{"compound": "Cu₃O₄", "space_group": "P4/m", "method": "r²SCAN+U", "largest atomic moment [μB]": 0.57, "magnetisation [T]": 0.00, "lead of parallel spins over the best other order [meV per magnetic atom]": -18}